DFT results

According to PBE0-D3(BJ)//ωB97X-D3(BJ), the gas-phase dissociation CrO2Cl2 → CrO2Cl + Cl (remark: not checked against measurements; the double hybrid and the other functionals disagree) has a bond dissociation energy at 0 K of 2.91 eV.
According to ωB97M-V//ωB97X-D3(BJ), the electron-induced heterolytic cleavage SiH2Br → SiHBr⁺ + H⁻ in the gas phase (remark: not checked against measurements) has a thermochemical threshold energy at 0 K of 10.62 eV.
At the DFT-PBEsol level, Dy-doped rocksalt GaN with 25% of the cation sites substituted (stress-free, one quasi-random Ga36Dy12N48 cell) (remark: not checked against measurements) shows a lattice constant a of 4.481 Å.
According to CCSD(T)//ωB97X-D3(BJ), the gas-phase dissociative electron attachment e⁻ + nBuNH2 → nPr + CH2NH2⁻ (parent molecule: butylamine) (remark: not checked against measurements) has a thermochemical threshold energy at 0 K of 3.96 eV.
According to rev-vdW-DF2, an adlayer of CH3C on the Si termination of C54-structured TiSi2(111) (1.36 nm² cell) (remark: not checked against measurements; the surface itself rearranges; lies above a mixture of thinner and denser layers in rev-vdW-DF2) has a mean formation energy per adsorbate (5.9 per nm², against CH4(g) and H2(g)) of 1.94 eV.
According to PBEsol + Boltzmann transport with a constant mean free path, Heusler LiPd2Ge (Fm-3m) (r2SCAN structure) (remark: the same calculation in r2SCAN missed its lab check; the lattice has imaginary phonons at 295 K in one or more functionals) has an ordinary weak-field Hall coefficient at 295 K (negative if electron-like) of -0.001 ×10⁻¹⁰ m³/C.
According to r²SCAN-D4//PBE0-D3(BJ), the gas-phase reaction ZnEt2 + NH3 → ZnEt(NH2) + C2H6 (remark: not checked against measurements) has a reaction enthalpy at 298 K of -50.5 kJ/mol.
At the DFT-PBEsol level, wurtzite GaN co-doped with Mg (4.17% of cation sites) and Zr (4.17% of cation sites) (stress-free, one quasi-random Ga44Mg2Zr2N48 cell) (remark: not checked against measurements) shows a lattice constant a of 3.208 Å and a lattice constant c of 5.199 Å.